Simulation summary

Formula & Case & Method & Remark & Isotropic ²⁹Si hyperfine coupling a [MHz] & Axial ²⁹Si hyperfine coupling b (A∥ = a + 2b) [MHz] \\
\hline
silicon-I & substitutional C dopant neighboring a substitutional Au dopant (CSi–AuSi), charge 0, spin 1/2, about Cs symmetry, nucleus: Si with 3 Si at 2.35 Å and 1 Au at 2.52 Å, with the most spin & DD-PBE0 on HSE06 geometries & the isotropic part lacks core polarization & -157 & -30.1 \\